## orthorhombic Mg2RhIn (space group Cmcm, no. 63)
AM05 results
V/N: 17 Å³ per atom

## tetragonal Fr4OCl2 (space group I4/mmm, no. 139)
DFT (r2SCAN) results
remark: doubtful
mh* (harmonic average over directions): 0.877 m_e

## tetragonal TaV5Ni2 (space group P-4m2, no. 115)
SOGGA results
E_form: -0.1 eV atom⁻¹

## Co8FeRu5Ni2 (space group I-42m)
SevenNet-l3i5 (machine-learned potential) results
E_form: 0.1 eV atom⁻¹

## BaNiSi (space group Cmce), (001) surface, 15.0 Å film
GAM results
work function: 3.7 eV

## orthorhombic ordered Mg3Si0.5Ge1.5 (space group Amm2, no. 38)
DFT (r2SCAN) results
computed energy gap: 0.0 eV

## monoclinic Ga2AlB2P5 (010) surface (space group Cm, no. 8), 7.1 Å thin film
hybrid DFT (HSE06) results
computed minimum direct band gap: 1.756 eV

## Fe2Ge3 (space group P-4c2), neutral Fe vacancy (site 2 of 3), 40-atom cell
DFT (r2SCAN) results
avg. 1NN radial relaxation around the defect (+ outward, − inward): -0.020 Å
largest displacement of a host atom: 0.178 Å

## trigonal Pd2NiTe6 (10-10) surface (space group P-31m, no. 162), 17.9 Å thin film
hybrid DFT (HSE06) results
density of states N(E) averaged over approximately EF ± 0.2 eV: 0.374 states/eV per atom

## HfTa5W6 (space group Immm), (001) surface, 20.5 Å film
GAM results
work function: 4.7 eV

## NiAs-type SnCu (space group P63/mmc, no. 194), As_Cu center, 6.25% As substitution
DFT (r2SCAN) results
unit cell dimension a: 4.193 Å
lattice constant c: 5.010 Å
doped-site bond distance d_avg, averaged over the 8 nearest neighbours: 2.792 Å
atomic volume change ΔΩ/Ω0: 2.619 %

## orthorhombic SrTcO3 (space group Imma, no. 74)
vdW-DF-cx results
density of states N(E) averaged over approximately EF ± 0.4 eV: 0.658 states/eV per atom

## tetragonal RhNiCu6 (space group P4/mmm, no. 123), Fe_Cu center (next to 8 Cu and 4 Rh), 1-in-24 replacement
DFT (r2SCAN) results
density of states N(E) averaged over approximately EF ± 0.4 eV: 0.671 states/eV per atom
spin polarization near EF: -13.81 %
M_tot per cell: 5.24 μB
maximum local spin moment: 3.352 μB

## monoclinic PtNi5GeSi5 (space group Pm, no. 6), neutral V_Ni center (site 1 of 5), pure-element reservoirs, 24-atom supercell
DFT (r2SCAN) results
E_f: 1.9 eV

## monoclinic YPdAs2 (space group C2/m, no. 12)
DFT (PBEsol) results
density of states N(E) averaged over approximately EF ± 0.4 eV: 0.634 states/eV per atom

## r-TiAl2, Mo_Al center (next to 8 Al and 4 Ti), 1-in-16 replacement
DFT (r2SCAN) results
substitutional energy: 0.7 eV

## rhombohedral Ag2CrBr6 (space group R-3, no. 148)
r2SCAN+rVV10+SOC results
density of states N(E) averaged over approximately EF ± 0.2 eV: 0.786 states/eV per atom
maximum local spin moment: 3.040 μB
largest single-atom μ_orb (magnitude): 0.015 μB

## tetragonal TiWRh3Co3 (space group P-4m2, no. 115), neutral W_Co center (next to 2 Co, 6 Rh, 2 Ti and 2 W), cell size N_atoms = 32
BEEF-vdW results
density of states N(E) averaged over approximately EF ± 0.4 eV: 0.848 states/eV per atom

## monoclinic Ta3GeSi5 (space group C2, no. 5)
DFT (PBEsol) results
lowest zone-center optical phonon frequency (negative if imaginary): 100.0 cm⁻¹

## orthorhombic In3GaTeSe3 (space group Pmn21, no. 31), neutral Ga_Se center (site 3 of 3), cell size N_atoms = 32
DD-r2SCANH results
remark: doubtful
M_tot per cell: 1 μB

## Al4PAs3 (space group P-4m2), Ge substituting for P, 1 in 4
r2SCAN0 results
remark: doubtful
M_tot per cell: 1 μB

## tetragonal Sr2AuIn7 (space group P4mm, no. 99), neutral N_i center, cell size N_atoms = 30
DFT (r2SCAN) results
density of states N(E) averaged over approximately EF ± 0.4 eV: 0.310 states/eV per atom

## TaMoS4 (space group P1), neutral Ta vacancy, 36-atom cell, from the pure elements
rVV10 results
E_f: 6.3 eV

## orthorhombic Ag3NbSe2Te2 (space group Cmm2, no. 35), neutral Nb_Te center, cell size N_atoms = 32
DFT (PBEsol) results
M_tot per cell: 3 μB
maximum local spin moment: 1.480 μB

## monoclinic Co2Ge3O8 (100) surface (space group C2/m, no. 12), 9.5 Å thin film
r2SCAN+rVV10 results
remark: doubtful: the cells may be in different spin or electronic states, so their differences needn't come from the stated change
computed energy gap: 1.0 eV

## cubic perovskite potassium copper fluoride, Cl_F center, 4.17% Cl substitution
hybrid DFT (HSE06) results
remark: doubtful: the cells may differ in a second way, such as a distortion that only some of them made, so their differences needn't come from the stated change
density of states N(E) averaged over approximately EF ± 0.4 eV: 0.192 states/eV per atom

## ordered Mg0.25Zn0.75Te, (11-20) film, roughly 11 Å in thickness, outermost Te sites occupied by O
HISS results
E_vac − E_CBM: 2.9 eV

## orthorhombic Hf2TaMoSi2 (space group Pmc21, no. 26)
r2SCAN+D3(BJ) results
density of states N(E) averaged over approximately EF ± 0.4 eV: 0.267 states/eV per atom

## orthorhombic TaW6Mo (space group Cmmm, no. 65), Pb_Mo center, 1-in-4 replacement
DFT (PBEsol) results
density of states N(E) averaged over approximately EF ± 0.4 eV: 0.470 states/eV per atom

## monoclinic MgS (magnesium sulfide) (space group Cm, no. 8)
hybrid DFT (HSE06) results
computed energy gap: 4.5 eV

## MgCd2S3 (space group Cmc21), (100) surface, 6.1 Å film
r2SCAN+D3(BJ) results
surface formation energy: 0.6 J m-2

## InAl4N5 (space group I-4), (100) surface, 3.5 Å film
PBEsol+D3 results
E_vac − E_CBM: 5.3 eV